DFT results

intermetallic CaRhCu₄ [F4̄3m, No. 216] was studied in r2SCAN meta-GGA, where its D(E) averaged from about 0.4 eV below to about 0.4 eV above E_F equals 0.381 states/eV per atom.
Within WC, intermetallic PdPt₂Al [P4/mmm, No. 123] is found to have a D(E) averaged from about 0.4 eV below to about 0.4 eV above E_F of 0.692 states/eV per atom.
Within r2SCAN meta-GGA, AgGa2Al5 [C2/m] is found to have a D(E) averaged from about 0.4 eV below to about 0.4 eV above E_F of 0.321 states/eV per atom.
Within r2SCAN+D3(BJ)-ATM, Ag substituting for Au in Au2Sn3 [R-3c] (1 in 12) is found to have a D(E) averaged from about 0.4 eV below to about 0.4 eV above E_F of 0.413 states/eV per atom.
Substitutional S on the C site in Hf₂Ti₂CN₃ [P4/mmm, No. 123] (1 in 4) was studied in DFT-LDA, where its D(E) averaged from about 0.4 eV below to about 0.4 eV above E_F equals 0.392 states/eV per atom.
A neutral H interstitial in Ni₅InTe (nickel indium telluride) [P4/mmm, No. 123] (28-atom cell) was studied in MGGAC, where its D(E) averaged from about 0.4 eV below to about 0.4 eV above E_F equals 0.581 states/eV per atom.
A neutral Zr-site vacancy (13-fold site) in Zr₆RhSb₂ (zirconium rhodium antimonide) [P31m, No. 157] (27-atom cell) was studied in DFT (PBEsol), where its D(E) averaged from about 0.4 eV below to about 0.4 eV above E_F equals 0.942 states/eV per atom.
Within r2SCAN meta-GGA, substitutional Co on the Fe site in intermetallic ScFe₄Ga [F4̄3m, No. 216] (1 in 16) is found to have a D(E) averaged from about 0.4 eV below to about 0.4 eV above E_F of 0.769 states/eV per atom, a spin polarisation near the Fermi level of -35.48 %, a net spin magnetic moment per cell of 34.55 Bohr magnetons and a largest single-site spin moment (m_max) of 2.575 Bohr magnetons.
A neutral Ti vacancy in Ti2TaAl3 [Cmmm] (36-atom cell) was studied in DFT (PBEsol), where its D(E) averaged from about 0.4 eV below to about 0.4 eV above E_F equals 0.724 states/eV per atom.
Within r2SCAN meta-GGA, a neutral Ti vacancy (11-fold site) in Ti6AlAs2 [P31m] (27-atom cell) (remark: doubtful: a label or description may not fit the structure that was computed) is found to have a D(E) averaged from about 0.4 eV below to about 0.4 eV above E_F of 0.756 states/eV per atom.
Fe₇GaN₂ (iron gallium nitride) [Fm3̄m, No. 225] was studied in r2SCAN+rVV10, where its D(E) averaged from about 0.4 eV below to about 0.4 eV above E_F equals 0.676 states/eV per atom, its spin polarisation near the Fermi level equals -69.04 % and its largest single-site spin moment (m_max) equals 3.146 Bohr magnetons.
Substitutional Hf on the Ti site in Cu3Au-type TiIr₃ (1 in 8) was studied in r2SCAN meta-GGA, where its D(E) averaged from about 0.4 eV below to about 0.4 eV above E_F equals 0.707 states/eV per atom.
Within HISS, substitutional Mn on the Ti site in TiTaAlC (titanium tantalum aluminum carbide) [P6̄m2, No. 187] (1 in 8) is found to have a D(E) averaged from about 0.4 eV below to about 0.4 eV above E_F of 0.228 states/eV per atom, a spin polarisation near the Fermi level of 3.08 %, a net spin magnetic moment per cell of 3.748 Bohr magnetons and a largest single-site spin moment (m_max) of 3.936 Bohr magnetons.
Within DFT (PBEsol), a neutral Sr vacancy (site 1 of 3) in Sr3CaFe4O12 [Amm2] (40-atom cell) is found to have a D(E) averaged from about 0.4 eV below to about 0.4 eV above E_F of 0.295 states/eV per atom, a spin polarisation near the Fermi level of -20.86 % and a largest single-site spin moment (m_max) of 2.531 Bohr magnetons.
A neutral Cu-site vacancy (next to 9 Cu and 3 Si) in Cu₅Si (copper silicide) [P6̄2m, No. 189] (36-atom cell) was studied in DFT (PBEsol), where its D(E) averaged from about 0.4 eV below to about 0.4 eV above E_F equals 0.334 states/eV per atom.
Within BEEF-vdW, substitutional Ru on the Rh site in intermetallic Mg₅RhAg [P4/mmm, No. 123] (1 in 4) is found to have a D(E) averaged from about 0.4 eV below to about 0.4 eV above E_F of 0.418 states/eV per atom.
Within LAK, ZrRhAs (zirconium rhodium arsenide) [Pnma, No. 62] (remark: doubtful: the average over energy may be far from the value at the Fermi level itself, and can even change the other way) is found to have a D(E) averaged from about 0.4 eV below to about 0.4 eV above E_F of 0.248 states/eV per atom.
Within DFT (PBEsol), a neutral Nb vacancy (site 6 of 6) in Nb14RuPt [Cmmm] (32-atom cell) is found to have a D(E) averaged from about 0.4 eV below to about 0.4 eV above E_F of 0.970 states/eV per atom.
intermetallic Hf₄AuZn₃ [Pmm2, No. 25] was studied in r2SCAN meta-GGA, where its D(E) averaged from about 0.4 eV below to about 0.4 eV above E_F equals 0.785 states/eV per atom.
Within r2SCAN+SOC, intermetallic Ag₃Cu₇ [R3̄m, No. 166] is found to have a D(E) averaged from about 0.4 eV below to about 0.4 eV above E_F of 0.278 states/eV per atom.
Substitutional B on the C site in tetragonal YC₂ (1 in 16) was studied in optB88-vdW, where its D(E) averaged from about 0.4 eV below to about 0.4 eV above E_F equals 0.261 states/eV per atom.
A neutral Hf vacancy (14-fold site) in Hf3Mo2Pd [Cmmm] (24-atom cell) was studied in r2SCAN meta-GGA, where its D(E) averaged from about 0.4 eV below to about 0.4 eV above E_F equals 0.870 states/eV per atom.
intermetallic Mg₂Au₄AgZn [P4/mmm, No. 123] was studied in r2SCAN+SOC, where its D(E) averaged from about 0.4 eV below to about 0.4 eV above E_F equals 0.266 states/eV per atom.
Zr substituting for Y in YPtSi [Pnma] (1 in 8) was studied in HSE06 hybrid DFT, where its D(E) averaged from about 0.4 eV below to about 0.4 eV above E_F equals 0.302 states/eV per atom.
Within r2SCAN meta-GGA, ScHfP₂ (scandium hafnium phosphide) [I4₁/amd, No. 141] is found to have a D(E) averaged from about 0.4 eV below to about 0.4 eV above E_F of 0.310 states/eV per atom.
Na substituting for Ta (site 1 of 2) in 6R-TaSe2 [R3m] (1 in 8) was studied in DFT-LDA (remark: doubtful: the cells may differ in a second way, such as a distortion that only some of them made, so their differences needn't come from the stated change), where its D(E) averaged from about 0.4 eV below to about 0.4 eV above E_F equals 0.527 states/eV per atom.
Substitutional Mg on the Ca site in intermetallic Ca₂PtAl₃ [R3̄m, No. 166] (6.25% Mg) was studied in HSE06 hybrid DFT, where its D(E) averaged from about 0.4 eV below to about 0.4 eV above E_F equals 0.352 states/eV per atom.
Within r2SCAN meta-GGA, SrZnBi2 [I4/mmm] (remark: doubtful) is found to have a D(E) averaged from about 0.4 eV below to about 0.4 eV above E_F of 0.180 states/eV per atom.
Within DFT-LDA, substitutional Fe on the vanadium site in L12 VPd₃ (1 in 8) is found to have a D(E) averaged from about 0.4 eV below to about 0.4 eV above E_F of 1.049 states/eV per atom, a spin polarisation near the Fermi level of 51.28 % and a largest single-site spin moment (m_max) of 3.333 Bohr magnetons.
A neutral Si-site vacancy (next to 1 Mo, 2 Nb, 5 Si and 2 W) in NbWMo₂Si₈ (niobium tungsten molybdenum silicide) [I4/mmm, No. 139] (24-atom cell) was studied in DFT (PBEsol), where its D(E) averaged from about 0.4 eV below to about 0.4 eV above E_F equals 0.409 states/eV per atom.
Within r2SCAN+SOC, substitutional Pt on the Pd site in intermetallic PdAgZn₂ [Fm3̄m, No. 225] (1 in 8) is found to have a D(E) averaged from about 0.4 eV below to about 0.4 eV above E_F of 0.295 states/eV per atom.
Within r2SCAN-L, intermetallic WCr₄ [I4/m, No. 87] is found to have a D(E) averaged from about 0.4 eV below to about 0.4 eV above E_F of 0.751 states/eV per atom.